We ran HSE06 on Os at the Ti position in rutile TiO2 in P4_2/mnm, no. 136 (charge +1, spin 3/2, about D2h symmetry) and found that its total net spin on oxygen atoms is 0.86 electrons, its total net spin on osmium atoms is 2.03 electrons and its total net spin on titanium atoms is 0.11 electrons.